DFT results

At the GGA-PBEsol level, the (110) facet of tetragonal LiTlSe2 (I-42d) (film 10.5 angstroms in thickness) shows a CBM depth below vacuum of 4.73 eV.